wurtzite AlN (P63mc), S on N's site next to Zn on Al's site, charge +1, spin 1/2, about Cs symmetry, nucleus: Zn with 3 N at 1.91 to 2.14 Å and 1 S at 2.23 Å, part of the defect, 2.14 Å from the atom with the most spin
functional: DD-PBE0 on HSE06 geometries
remark: the isotropic part lacks core polarization
⁶⁷Zn Fermi contact parameter a: -51.3 MHz
axial hyperfine parameter b(⁶⁷Zn) (where A∥ = a + 2b): 9.29 MHz

wurtzite zinc monoxide, Cu–Na complex (CuZn–NaZn), charge 0, spin 1, about Cs symmetry, nucleus: Zn with 4 O at 1.96 to 1.97 Å, 3.25 Å from the atom with the most spin, mean of 2 alike
functional: PBEsol on HSE06 geometries
remark: the isotropic part lacks core polarization
⁶⁷Zn Fermi contact parameter a: -3.61 MHz
axial hyperfine parameter b(⁶⁷Zn) (where A∥ = a + 2b): 0.73 MHz

diamond cubic elemental silicon (No. 227), Zn–Ni complex (Zn(Si)–Niᵢ), charge 0, spin 1, about C3v symmetry, nucleus: Zn with 4 Si at 2.26 to 2.52 Å and 1 Ni at 2.30 Å, part of the defect, 2.3 Å from the atom with the most spin
functional: HSE06
remark: the ground state is unsure; the isotropic part lacks core polarization
⁶⁷Zn Fermi contact parameter a: -4.41 MHz
axial hyperfine parameter b(⁶⁷Zn) (where A∥ = a + 2b): -3.43 MHz

indium gallium zinc oxide (No. 10), N in an interstitial position (Nᵢ), Ga and Zn ordered in rows, charge 0, spin 1/2, about Cs symmetry, nucleus: Zn with 4 O at 1.96 to 1.99 Å, 3.22 Å from the atom with the most spin, mean of 2 alike
functional: DD-PBE0 on HSE06 geometries
remark: the isotropic part lacks core polarization
⁶⁷Zn Fermi contact parameter a: -0.49 MHz
axial hyperfine parameter b(⁶⁷Zn) (where A∥ = a + 2b): 0.15 MHz